Calculations on the (001) facet of Cr₇N₃₂UZn₂₄ (Cm) (NSP calculation) with r2SCAN yield a surface energy γ of 1.03 J/m2.

Calculations on the (110) facet of Cl₈GeH₈S₈Zn₇ (P1) with r2SCAN yield a surface energy γ of 0.22 J/m2.

Calculations on Cs4K3Mg6F19 (I4/mmm) with r2SCAN+rVV10 yield a ρ of 4.20 g/cm^3, a decomposition energy ΔE_d (compound minus competing phases) of 19 meV atom⁻¹ and a cohesive energy per atom of 4.59 eV/atom.

With r2SCAN, we obtain for B₅Hf₃Tl (P-6m2) a V/N of 12.2 Å³ per atom.

Calculations on Al₃As₄K₆Li₃Sb₂ (Ibam) with HSE06 yield a calculated band gap of 1.99 eV.

With r2SCAN, we obtain for a neutral N vacancy in LuHfN2 (R-3m) a net magnetic moment of the vacancy supercell relative to the pristine supercell of 0.00 Bohr magnetons.

Calculations on AgAlSiTe₄ (I-4) with a fit to the RPA's screening (on r2SCAN's bands) yield a range-separation parameter μ of 1.16 Å⁻¹.

Calculations on InMgS₄Sc (Imma) with r2SCAN+rVV10 yield an E_f of -1.55 eV/atom.

With r2SCAN+rVV10, we obtain for ordered K₁.₅Na₀.₅Zn₆O₇ (Pm) a ρ of 5.01 g/cm^3, a decomposition energy ΔE_d (compound minus competing phases) of 14 meV atom⁻¹ and a cohesive energy per atom of 3.76 eV/atom.

With r2SCAN+U, we obtain for Ba4Ni4SiO3(PO4)(P2O7)3 (P1) (remark: the magnetic order is undecided) a max. atomic moment of 1.75 Bohr magnetons, a magnetic polarization J of 0.10 T and an energetic preference for ferromagnetism over the lowest-lying alternative ordering of 0.0 meV per magnetic atom.

Calculations on NiCu3 (Pm-3m) with r2SCAN yield a bulk modulus B of 179 GPa.

With r2SCAN+rVV10, we obtain for the (011) facet of CdSe₄Y₂ (Pnma) a surface energy γ of 0.71 J/m2.

Calculations on TaBO₄ (tantalum borate) (I4₁/amd) with G0W0 with the Bethe-Salpeter equation (from r2SCAN) yield a calculated optical band gap (G0W0-BSE) of 4.99 eV and a calculated exciton binding energy included in the optical gap of 0.64 eV.

Calculations on Ga₂Mo₃O₁₂ (gallium molybdate) (P2/c) with r2SCAN+U yield a calculated band gap of 2.81 eV.

With r2SCAN+rVV10, Reuss's bound at 300 K, we obtain for ordered K₂Te₀.₅Se₀.₅ (P4/mmm) a Reuss bulk modulus K_R at room temperature (r2SCAN) of 15.2 GPa.

With r2SCAN, we obtain for the (001) surface of BaBi6O4(PO4)4 (P-1) an electron affinity (semilocal DFT) of 2.08 eV and an ionization potential (semilocal DFT) of 6.15 eV.

Calculations on CaCl₆Cs₂Mg (Fm-3m) with r2SCAN+rVV10 yield a self-trapped hole (STH) binding energy of 0.71 eV and a separation between the STH level and the top of the valence band of 2.27 eV.

Calculations on BaBiFTe₂ (P2₁/m) with vdW-DF3-opt2 yield a V/N of 31.7 Å³ per atom.

With r2SCAN, we obtain for Ta5AlC6 (C2/m) a V/N of 10.9 Å³ per atom.

Calculations on N₄TaTi₃ (I4/mmm) with r2SCAN yield a ρ of 8.07 g/cm^3, a decomposition energy ΔE_d (compound minus competing phases) of 61 meV atom⁻¹, a cohesive energy per atom of 6.88 eV/atom and an electronic DOS g(E_F) of 0.43 per eV per atom.

With r2SCAN, we obtain for As₆AuPd₂ (Pca2₁) a V/N of 18.9 Å³ per atom.

With r2SCAN, we obtain for Al₂FeMn (I4/mmm) a shear modulus G of 69 GPa and an E-modulus of 174 GPa.

With the study of a defect (r2SCAN, against HSE06's band edges, with one trapped carrier's self-interaction removed), we obtain for Ca on La's site in SrLa2O4 (Pnma) a dopant formation energy at mid-gap of -0.29 eV.

Calculations on BiCsTi₂W₅ (P4/nmm) with r2SCAN+rVV10 yield a shear modulus G of 32 GPa and an E-modulus of 78 GPa.